DFT results

Formula  Theory  Result
InP$_{0.5}$As$_{0.5}$–Ga$_{0.375}$In$_{0.625}$As heterointerface, coherently strained to (001)-oriented InP  HSE06 with spin–orbit coupling  CBO (Ga0.375In0.625As relative to InP0.5As0.5) -0.142 eV; VBO (InP0.5As0.5 relative to Ga0.375In0.625As) -0.156 eV; computed bandgap of InP0.5As0.5 0.834 eV; computed bandgap of Ga0.375In0.625As 0.536 eV
GaP$_{0.8125}$As$_{0.1875}$–Ga$_{0.6875}$Al$_{0.3125}$As heterointerface, coherently strained to (001)-oriented GaAs  HSE06 with spin–orbit coupling  CBO (Ga0.6875Al0.3125As relative to GaP0.8125As0.1875) 0.129 eV; VBO (GaP0.8125As0.1875 relative to Ga0.6875Al0.3125As) -0.044 eV; computed bandgap of GaP0.8125As0.1875 1.633 eV; computed bandgap of Ga0.6875Al0.3125As 1.718 eV